compound; space group; theory; remark; energy of formation [eV per atom]
Li₂GeTe₃; #44; PET-OMat-S (machine-learned potential); -; -0.52
GaAl5P4N2; Cm; LDA; doubtful: it includes the strain energy of another functional's geometry; -0.68
AgZn₂AlSe₄ (silver zinc aluminum selenide); #6; PBEsol; -; -0.57
GeSn₆C; #160; HSE06; doubtful: it includes the strain energy of another functional's geometry; 0.65
C₁₈H₈N₄O₂; #12; MACE-MPA-0 (machine-learned potential); doubtful: it includes the strain energy of another functional's geometry; -0.15
Ga₅B₃N₇Sb; #156; r2SCAN+rVV10; -; -0.44
Sn₄VTaNb₂Sb₄; #107; PET-OMat-S (machine-learned potential); -; -0.02
CdMg₃Te₄ (cadmium magnesium telluride); #25; LDA; -; -0.72
Zr-Cr-Mn-Fe compound Zr₂CrMnFe₂; #63; WC; doubtful: it includes the strain energy of another functional's geometry; -0.20
C₂₆H₁₂Cl₄GaTe₁₄; #11; r2SCAN+D3(BJ); -; 0.22
NaCuSe (sodium copper selenide); #194; PBEsol; -; -0.60
Ti-Cu-Ni-Ga compound TiCuNiGa; #216; HSE06; doubtful: it includes the strain energy of another functional's geometry; -0.44